Calculated properties

We ran PET-OMAD-S+D3(BJ) (machine-learned potential) on Ga8Te3Se3S2 (space group Pm) and found that its volume per atom is 24.1 Å³/atom.